Q: What does WC give for bcc titanium (remark: doubtful: it includes the strain energy of another functional's geometry)?
A: The total energy relative to the hexagonal close-packed (A3) phase is 103.8 meV per atom.

Task: estimate the r²SCAN result for bcc hafnium (remark: doubtful: it includes the strain energy of another functional's geometry).
Answer: total energy relative to the hexagonal close-packed (A3) phase 179.4 meV per atom

Task: estimate the r²SCAN result for bcc ruthenium (remark: doubtful: it includes the strain energy of another functional's geometry).
Answer: total energy relative to the hexagonal close-packed (A3) phase 672.3 meV per atom

Task: estimate the GGA-PBE result for bcc iron (started as bcc) (remark: doubtful).
Answer: total energy relative to the hexagonal close-packed (A3) phase -87.69 meV per atom

Q: What does GGA-PBE give for Ag (space group Fm-3m) (remark: doubtful: it includes the strain energy of another functional's geometry)?
A: The total energy relative to the hexagonal close-packed (A3) phase is -0.91 meV per atom.

Q: What does r²SCAN give for Be (space group P42/mnm) (remark: doubtful: it includes the strain energy of another functional's geometry)?
A: The total energy relative to the hexagonal close-packed (A3) phase is 57.05 meV per atom.

Q: What does GGA-PBE give for face-centered cubic palladium (remark: doubtful)?
A: The total energy relative to the hexagonal close-packed (A3) phase is -37.04 meV per atom.

Task: estimate the MEAM (force field) result for bcc zirconium.
Answer: total energy relative to the hexagonal close-packed (A3) phase 18.93 meV per atom